Computed values

## YScAlN3 in P3m1, C substituting for N (next to 3 Al and 3 Sc), 1 in 12
vdW-DF-cx results
remark: doubtful: it includes the strain energy of another functional's geometry
substitution energy E_sub: 4.22 eV

## LiH2N in Fddd, Si substituting for N, 25% Si
PBE results
total spin moment per cell: 1 μB
largest single-site spin moment (m_max): 0.246 μB

## Hf, (11-20) surface slab, approximately 10 Å thick, with Zr on the outermost Hf sites
PBE results
remark: doubtful
density of states within about 0.2 eV of the Fermi energy: 0.842 states/eV per atom

## ordered Na0.125Li0.875F in Fm-3m, #225
PBE results
remark: doubtful: it includes the strain energy of another functional's geometry
energy of mixing ΔE_mix (reference states: LiF and NaF, both in space group Fm-3m): 31.49 meV/atom

## GeSi2 in P3m1, #156
PBEsol results
theoretical electronic gap between occupied and empty levels: 0.037 eV

## Lu2Pd2In, (100) surface slab, thickness: approx. 8 Å, indexing: ordered cell, substitution: Hf for outermost Lu
PBEsol results
remark: doubtful
density of states within about 0.2 eV of the Fermi energy: 0.836 states/eV per atom

## ordered Cd0.25Hg0.25Zn0.5S in P3m1, #156
HSE06@PBE results
theoretical minimum direct band gap: 1.811 eV

## Al3NPAs in P3m1, #156, (11-20) surface plane, 7.3 Å slab
PBE results
CBM depth below vacuum: 4.00 eV

## AlCu in R-3m, #166, Al-site Zn (Zn_Al), 1 out of 16
PET-MAD-S 1.6 (machine-learned potential) results
substitution energy E_sub: 0.05 eV

## NbZrCN in P4/mmm, #123, (110) surface plane, 4.5 Å slab
r2SCAN results
workfunction: 2.67 eV

## Si2CGe in R3m, #160
PBE results
a: 3.558 Å
c: 17.76 Å
density ρ: 3.602 g/cm³
mean nearest-neighbour (NN) spacing: 2.059 Å
minimum interatomic distance: 1.910 Å

## molybdenite (MoS2) in P6_3/mmc, #194, Mo-site Sc (Sc_Mo), +0.75% biaxial strain in the (0001) plane, 1/8 doping
HSE06 results
remark: doubtful: the moment doesn't fit the electron count, so bands are partly filled on this k-mesh
theoretical maximum bandgap in the neighbourhood of the Fermi energy: 0.596 eV
theoretical electronic gap between occupied and empty levels: 0.000 eV
total spin moment per cell: 0.500 μB
largest single-site spin moment (m_max): 0.089 μB